First-principles data

We ran DFT (r2SCAN) on AlKSiO4 (P31c, No. 159) and found that its strongest Raman line is 346 cm-1, its strongest Raman line percent of area is 66, its strongest Raman line efficiency is 29 ×10⁻⁹ per cm per sr, its total Raman efficiency is 44 ×10⁻⁹ per cm per sr and its mean electronic permittivity is 2.36.
We ran r2SCAN+rVV10 and r2SCAN on MoWSeS3 (P3m1, No. 156) and found that its strongest Raman line is 248 cm-1, its strongest Raman line percent of area is 30, its strongest Raman line efficiency is 1500 ×10⁻⁹ per cm per sr, its total Raman efficiency is 4900 ×10⁻⁹ per cm per sr and its mean electronic permittivity is 11.56.
We ran DFT (r2SCAN) on Cu2InAlS4 (I-42m) and found that its strongest Raman line is 313 cm-1, its strongest Raman line percent of area is 60, its strongest Raman line efficiency is 6400 ×10⁻⁹ per cm per sr, its total Raman efficiency is 11000 ×10⁻⁹ per cm per sr and its mean electronic permittivity is 6.86.
When SrBaSeS (R3m, No. 160) is calculated with r2SCAN+rVV10 and r2SCAN, the strongest Raman line is 205 cm-1, the strongest Raman line percent of area is 31, the strongest Raman line efficiency is 13 ×10⁻⁹ per cm per sr, the total Raman efficiency is 41 ×10⁻⁹ per cm per sr and the mean electronic permittivity is 4.60.
When ordered Mg0.5Cd0.5Te (Amm2, No. 38) is calculated with r2SCAN+rVV10 and r2SCAN, the strongest Raman line is 117 cm-1, the strongest Raman line percent of area is 44, the strongest Raman line efficiency is 1800 ×10⁻⁹ per cm per sr, the total Raman efficiency is 4000 ×10⁻⁹ per cm per sr and the mean electronic permittivity is 5.93.
When Heusler Pd2ZrAl (Fm-3m) is calculated with DFT (r2SCAN), the strongest Raman line is 54 cm-1.
We ran r2SCAN+rVV10 and r2SCAN on Au2CaGeSe2S2 (C2, No. 5) and found that its strongest Raman line is 238 cm-1, its strongest Raman line percent of area is 37, its strongest Raman line efficiency is 3500 ×10⁻⁹ per cm per sr, its total Raman efficiency is 9500 ×10⁻⁹ per cm per sr and its mean electronic permittivity is 6.69.
We ran DFT (r2SCAN) on hilgardite-1A (Ca2B5O9Cl·H2O) (P1, No. 1) and found that its strongest Raman line is 3510 cm-1, its strongest Raman line percent of area is 24, its strongest Raman line efficiency is 30 ×10⁻⁹ per cm per sr, its total Raman efficiency is 120 ×10⁻⁹ per cm per sr and its mean electronic permittivity is 2.74.
When HgMgSeS (R3m, No. 160) is calculated with r2SCAN+rVV10 and r2SCAN, the strongest Raman line is 251 cm-1, the strongest Raman line percent of area is 35, the strongest Raman line efficiency is 430 ×10⁻⁹ per cm per sr, the total Raman efficiency is 1200 ×10⁻⁹ per cm per sr and the mean electronic permittivity is 6.60.
When C12H24Br2CaN6O7 (C2, No. 5) is calculated with r2SCAN+rVV10 and r2SCAN, the strongest Raman line is 3509 cm-1, the strongest Raman line percent of area is 7, the strongest Raman line efficiency is 47 ×10⁻⁹ per cm per sr, the total Raman efficiency is 680 ×10⁻⁹ per cm per sr and the mean electronic permittivity is 2.59.
We ran DFT (r2SCAN) on Ti4Y2O11 (C2/c, No. 15) and found that its strongest Raman line is 823 cm-1, its strongest Raman line percent of area is 15, its strongest Raman line efficiency is 260 ×10⁻⁹ per cm per sr, its total Raman efficiency is 1700 ×10⁻⁹ per cm per sr and its mean electronic permittivity is 4.90.
When lithium indium pyrophosphate (P21, No. 4) is calculated with DFT (r2SCAN), the strongest Raman line is 255 cm-1, the strongest Raman line percent of area is 10, the strongest Raman line efficiency is 17 ×10⁻⁹ per cm per sr, the total Raman efficiency is 160 ×10⁻⁹ per cm per sr and the mean electronic permittivity is 2.60.